Formula	Case	Functional	Remark	Initial-state O 1s binding-energy shift (relative to its element's mean in the defect-free film) [eV]	Initial-state O 1s binding-energy shift (relative to the same atom without the defect) [eV]
InGaZnO₄ (amorphous, low density, 5.53 g/cm³)	O atom (bonded to 4 In; 3.02 Å from the defect) at an O vacancy holding two H (charge +2; as one H on metal and a hydroxyl; the missing O was bonded to 2 In, 1 Ga and 1 Zn; nearest metals Ga at 1.7 Å, Zn at 2.0 Å, In at 2.6 Å, In at 2.9 Å and Ga at 3.1 Å)	DFT (r2SCAN)	not checked against measurements; a learned potential made the glass; without the cell's charged background, about 0.2 eV higher per unit of positive charge; with the core hole its sign may differ	-0.06	0.01